Calculated properties

Within transition-state theory on r2SCAN+rVV10, H2 adsorbed on a full inhibitor layer of methanesulfonic acid (bound by MeSO3H → CH3SO3* + ½ H2; 5.9 per nm²) on bare Mo(110) (1.54 nm² cell, gas at 10 Pa) (remark: this method missed its lab check on layers' densities and losses) is found to have a log10(θ) at adsorption-desorption equilibrium for the intact molecule, 250 °C, reactions ignored of -8.0.

Dichlorobis(cyclopentadienyl)hafnium adsorbed on a full inhibitor layer of aniline (bound by aniline → C6H6N* + ½ H2; 2.7 per nm²) on pristine W(110) (10 Pa gas pressure, 1.48 nm² cell) was studied in transition-state theory on r2SCAN+rVV10 (remark: not checked against measurements; with estimated vibrations), where its log10(θ) at adsorption-desorption equilibrium for the intact molecule, 250 °C, reactions ignored equals -5.8.